Calculated properties

At the r2SCAN+rVV10 level, (cyclopentadienyl)tris(dimethylamido)hafnium adsorbed on a full inhibitor layer of butanethiol (bound by BuSH → C4H9S* + ½ H2; 6.1 per nm²) on bare Cu(111) (1.48 nm² cell) shows a minimum C(molecule)–H(inhibitor) distance of 2.76 Å, a height of the precursor's Hf relative to the undisturbed layer's topmost non-H atom of 4.5 Å and a total Bader charge of the adsorbed molecule of 0.01 e. At the r2SCAN+rVV10 level, Mo(CO)6 adsorbed on a full inhibitor layer of ethanol (bound by EtOH → C2H5O* + ½ H2; 6.7 per nm²) on W(110) (clean surface) (cell footprint 1.48 nm²) (remark: it binds more strongly between the inhibitors) shows a minimum C(molecule)–H(inhibitor) distance of 2.62 Å, a height of the precursor's Mo relative to the undisturbed layer's topmost non-H atom of 3.5 Å and a total Bader charge of the adsorbed molecule of -0.07 e. According to r2SCAN+rVV10, tris(acetylacetonato)iridium adsorbed on a full inhibitor layer of (dimethylamino)trimethylsilane (bound by SiMe3(NMe2) + H* → SiC3H9* + C2H7N; 2.8 per nm²), less one molecule per cell, on amorphous SiO2 with 4.1 OH per nm² (1.45 nm² cell) (remark: one patch of a glass that a learned potential made; the slab has a lower form) has a minimum C(molecule)–H(inhibitor) distance of 2.62 Å, a height of the precursor's Ir relative to the undisturbed layer's topmost non-H atom of 2.2 Å and a total Bader charge of the adsorbed molecule of 0.01 e. According to r2SCAN+rVV10, tricarbonyl(1,3-cyclohexadiene)ruthenium adsorbed on a full inhibitor layer of acetylacetone (enol) (bound by Hacac + NH2* → C5H7O2* + NH3; 3.4 per nm²), less one molecule per cell, on a-Si3N4 with 4.3 NH2/nm² and 4.3 NH/nm² (cell footprint 1.16 nm²) (remark: one patch of a glass that a learned potential made; the slab has a lower form) has a minimum C(molecule)–H(inhibitor) distance of 2.48 Å, a height of the precursor's Ru relative to the undisturbed layer's topmost non-H atom of 1.5 Å and a total Bader charge of the adsorbed molecule of -0.01 e. According to r2SCAN+rVV10, Mo(CO)6 adsorbed on a full inhibitor layer of benzotriazole (bound by benzotriazole + OH* → C6H4N3* + H2O; 3.6 per nm²) on amorphous Al2O3 with 7.2 OH/nm² (cell footprint 1.11 nm²) (remark: one patch of a glass that a learned potential made; the slab has a lower form) has a minimum C(molecule)–H(inhibitor) distance of 2.75 Å, a height of the precursor's Mo relative to the undisturbed layer's topmost non-H atom of 1.8 Å and a total Bader charge of the adsorbed molecule of -0.04 e. According to r2SCAN+rVV10, bis(cyclopentadienyl)ruthenium adsorbed on a full inhibitor layer of acetic acid (bound by AcOH → C2H3O2* + ½ H2; 7.6 per nm²) on Ru(0001) (clean surface) (cell footprint 1.57 nm²) has a minimum C(molecule)–H(inhibitor) distance of 2.82 Å, a height of the precursor's Ru relative to the undisturbed layer's topmost non-H atom of 4.8 Å and a total Bader charge of the adsorbed molecule of 0.01 e. According to r2SCAN+rVV10, (benzene)(1,3-cyclohexadiene)ruthenium adsorbed on a full inhibitor layer of aniline (bound by aniline → C6H6N* + ½ H2; 4.5 per nm²) on bare TiN(100) (1.78 nm² cell) has a minimum C(molecule)–H(inhibitor) distance of 2.66 Å, a height of the precursor's Ru relative to the undisturbed layer's topmost non-H atom of 3.6 Å and a total Bader charge of the adsorbed molecule of 0.01 e. According to r2SCAN+rVV10, (cyclopentadienyl)tris(dimethylamido)hafnium adsorbed on a full inhibitor layer of hexafluoroacetylacetone (enol) (bound by Hhfac + OH* → C5HO2F6* + H2O; 2.5 per nm²) on amorphous HfO2 with 6.7 OH/nm² (cell footprint 1.19 nm²) (remark: one patch of a glass that a learned potential made) has a minimum C(molecule)–H(inhibitor) distance of 2.51 Å, a height of the precursor's Hf relative to the undisturbed layer's topmost non-H atom of 2.1 Å and a total Bader charge of the adsorbed molecule of 0.07 e. According to r2SCAN+rVV10, tricarbonyl(trimethylenemethane)ruthenium adsorbed on a full inhibitor layer of butanal (bound by butanal → C4H7O* + ½ H2; 5.9 per nm²) on Mo(110) (clean surface) (cell footprint 1.54 nm²) has a minimum C(molecule)–H(inhibitor) distance of 2.85 Å, a height of the precursor's Ru relative to the undisturbed layer's topmost non-H atom of 2.2 Å and a total Bader charge of the adsorbed molecule of -0.02 e.